Computed values

cubic Cu3AsS4 (P-43m), bismuth substitutional on arsenic (Bi_As), 1 out of 4 by DFT-PBEsol -> N(E) within ~0.4 eV of EF 0.440 states/eV per atom
MgSc2In (Pmmm) by DFT-HSE06 -> N(E) within ~0.4 eV of EF 0.553 states/eV per atom
rhombohedral Zr2NaAsTe2 (R-3m), neutral interstitial tellurium (Te_i), 24-atom supercell by DFT-HSE06 -> N(E) within ~0.4 eV of EF 0.211 states/eV per atom
trigonal Nb2C (P-3m1), sodium substitutional on niobium (Na_Nb), 1 out of 18 by r2SCAN+SOC -> N(E) within ~0.4 eV of EF 0.452 states/eV per atom
monoclinic Ga2IrSr2 (C2/m) by DFT-PBEsol -> N(E) within ~0.4 eV of EF 0.658 states/eV per atom
Sc3Si5 (P31m), neutral Sc interstitial, 24-atom cell by AM05 (remark: doubtful: the average over energy may be far from the value at the Fermi level itself, and can even change the other way) -> N(E) within ~0.4 eV of EF 0.438 states/eV per atom
hexagonal Ni12Yb2As7 (P-6) by BEEF-vdW -> N(E) within ~0.4 eV of EF 0.616 states/eV per atom
Zr3Ti5PN7 (P1), close pair by DFT-PBEsol -> N(E) within ~0.4 eV of EF 0.430 states/eV per atom
orthorhombic In3Hf5 (Cmmm) by r2SCAN+D3(BJ) -> N(E) within ~0.4 eV of EF 0.739 states/eV per atom
monoclinic Mo2Nb2S7Se (Pm), neutral missing sulfur atom (v_S) (site 1 of 7), 24-atom supercell by GFN1-xTB (tight binding) -> N(E) within ~0.4 eV of EF 0.543 states/eV per atom
orthorhombic Ga3Hf (Fmmm) by HSEsol -> N(E) within ~0.4 eV of EF 0.216 states/eV per atom
monoclinic MoZr2N3 (C2/m), neutral missing zirconium atom (v_Zr) (site 1 of 2), 36-atom supercell by DFT-PBEsol -> N(E) within ~0.4 eV of EF 0.342 states/eV per atom
Pt3Cu2In (Cmmm) by r2SCAN+SOC -> N(E) within ~0.4 eV of EF 0.398 states/eV per atom
cubic Co2Ta (Fd-3m), scandium substitutional on tantalum (Sc_Ta), 1 out of 8 by DFT-r2SCAN -> N(E) within ~0.4 eV of EF 0.977 states/eV per atom, spin polarisation near the Fermi level -0.47 %, maximum local spin moment 1.488 μB
rhombohedral BiRh2MgO6 (R3), fluorine substitutional on oxygen (F_O) (3-fold site), 1 out of 24 by DFT-PBEsol -> N(E) within ~0.4 eV of EF 0.304 states/eV per atom
tetragonal Cu4RhMg5 (P4/mmm), lithium substitutional on magnesium (Li_Mg) (site 2 of 3), 1 out of 20 by DFT-HSE06 -> N(E) within ~0.4 eV of EF 0.255 states/eV per atom
rhombohedral GaIn3PSb3 (R3m) by DFT-PBEsol -> N(E) within ~0.4 eV of EF 0.068 states/eV per atom
monoclinic Hf4SiC2 (P21/m) by HSE12s -> N(E) within ~0.4 eV of EF 0.309 states/eV per atom
trigonal Mo3W4Nb2 (P-3m1), neutral niobium antisite on the molybdenum site (Nb_Mo) (next to 8 W), 36-atom supercell by DFT-r2SCAN -> N(E) within ~0.4 eV of EF 0.452 states/eV per atom
tetragonal ZrCo2Si2 (I4/mmm), germanium substitutional on silicon (Ge_Si), 1 out of 10 by DFT-HSE06 -> N(E) within ~0.4 eV of EF 0.301 states/eV per atom
Ti5NbC3 (C2/m), Mg substituting for Ti (site 2 of 4), 1 in 20 by DFT-r2SCAN -> N(E) within ~0.4 eV of EF 0.588 states/eV per atom
orthorhombic In5FeSc (Pmmm), ruthenium substitutional on iron (Ru_Fe), 1 out of 4 by DFT-PBEsol -> N(E) within ~0.4 eV of EF 0.502 states/eV per atom, spin polarisation near the Fermi level -7.59 %, total spin magnetic moment of the cell 0.942 μB, maximum local spin moment 1.779 μB
hexagonal NbHfN2 (P-6m2), carbon substitutional on nitrogen (C_N) (next to 3 Hf and 3 Nb), 1 out of 24 by SOGGA -> N(E) within ~0.4 eV of EF 0.287 states/eV per atom
BaRh2GaAs (I4mm), Hg substituting for Ga, 1 in 5 by DFT-PBEsol -> N(E) within ~0.4 eV of EF 0.342 states/eV per atom
rhombohedral Fe2Cr3MgO8 (R3m), neutral missing iron atom (v_Fe) (6-fold site), 28-atom supercell by TASK -> N(E) within ~0.4 eV of EF 0.155 states/eV per atom, spin polarisation near the Fermi level 99.97 %, total spin magnetic moment of the cell 12 μB, maximum local spin moment 4.213 μB
tetragonal CoRh2Cr (I4/mmm) by DFT-r2SCAN -> N(E) within ~0.4 eV of EF 1.140 states/eV per atom, spin polarisation near the Fermi level -1.94 %, maximum local spin moment 2.669 μB
Sc6N5 (C2/m) by DFT-PBEsol -> N(E) within ~0.4 eV of EF 0.245 states/eV per atom
Hf2Zr3C2N3 (Cm), neutral N vacancy (site 3 of 3), 30-atom cell by r2SCAN+SOC -> N(E) within ~0.4 eV of EF 0.215 states/eV per atom
A15 Mo3Si, iridium substitutional on molybdenum (Ir_Mo), 1 out of 24 by DFT-HSE06 -> N(E) within ~0.4 eV of EF 0.412 states/eV per atom
orthorhombic Ag3Ni4Co (Cmmm) by DFT-HSE06 (remark: doubtful: the cells may be in different spin or electronic states, so their differences needn't come from the stated change) -> N(E) within ~0.4 eV of EF 0.303 states/eV per atom, spin polarisation near the Fermi level -21.74 %
diamond-cubic Ge (Fd-3m), lithium at a substitutional site (Li_Ge), with 6.25% lithium by DFT-PBEsol -> N(E) within ~0.4 eV of EF 0.202 states/eV per atom
Pb4ZnSnHg2Te8 (C2/m) by DFT-r2SCAN -> N(E) within ~0.4 eV of EF 0.257 states/eV per atom